DFT results

At the BEEF-vdW level, the (100) facet of ThSi2-type USi$_{2}$ (thickness t = 7.7 Å) shows a D(E) averaged from about 0.2 eV below to about 0.2 eV above E$_{F}$ of 2.529 states/eV per atom. At the HSEsol level, the (110) facet of B$_{2}$CS in I-42d (thickness t = 8.8 Å) shows a calculated band gap E$_{g}$ of 1.54 eV. At the HISS+SOC level, Ta3N5 in Cmcm shows a calculated width of the largest electronic gap close to E$_{F}$ of 2.889 eV and a calculated gap between the highest occupied and lowest unoccupied levels of 2.889 eV. At the PBEsol level, CaSr$_{4}$Ba in Amm2 shows a D(E) averaged from about 0.4 eV below to about 0.4 eV above E$_{F}$ of 1.553 states/eV per atom, a Hill-averaged shear modulus G$_{H}$ of 6.91 GPa, a Hill-averaged Young's modulus of 17.42 GPa, a highest zone-center phonon frequency of the computed cell of 109.0 cm^-1, an E$_{mix}$ (ref. Ba$_{5}$Ca and Sr$_{5}$Ca, both P-62m) of 3.003 meV/atom and a ν$_{VRH}$ of 0.261. At the r²SCAN+rVV10 level, a two-dimensional crystal of MoTaS$_{3}$Te in P2/m (3L) shows a D(E) averaged from about 0.2 eV below to about 0.2 eV above E$_{F}$ of 0.477 states/eV per atom. At the PBEsol+D3 level, ordered Hg$_{0.25}$Zn$_{0.5}$Cd$_{0.25}$S in Pm (remark: doubtful: it includes the strain energy of another functional's geometry) shows an E$_{mix}$ (ref. HgZn$_{3}$S$_{4}$ and HgCd$_{3}$S$_{4}$, both Amm2) of 16.39 meV/atom. At the WC level, Ga$_{6}$PdPtBa$_{2}$ in R-3m shows a D(E) averaged from about 0.2 eV below to about 0.2 eV above E$_{F}$ of 0.286 states/eV per atom. At the r²SCAN+rVV10 level, the neutral H interstitial (H$_{\mathrm{i}}$) in Zn$_{2}$MgO$_{3}$ in P-3m1 (48-atom host supercell, chemical potentials taken from the elemental phases) (remark: doubtful) shows a formation energy E$_{f}$ of 2.66 eV.